Simulation summary

* bare TiN(100), ordered monolayer of the carboxylic acid C12H25NO2 (R-COOH → RCOO* + ½ H2, R = 11-aminoundecyl), 3.74 molecules per nm², 1 per cell: rev-vdW-DF2 (remark: not checked against measurements) reaction energy per molecule relative to the uncoated surface and gas-phase molecules (negative = favorable) -3.23 eV, monolayer formation energy per unit area from the uncoated surface and the gas (negative if favourable) -12.1 eV/nm², work function Φ of the uncoated substrate 3.20 eV
* silver (Ag) (space group Fm-3m), Hf diffusion by exchange with a vacancy, substituting for Ag, as a complex with a vacant Ag site: optB86b-vdW on r2SCAN geometries (remark: not checked against measurements) migration barrier in all three dimensions 0.97 eV, highest saddle-point energy for solute jumps, relative to the most stable solute–vacancy pair 0.97 eV, Eb(solute–vacancy), with Eb > 0 for attraction -0.01 eV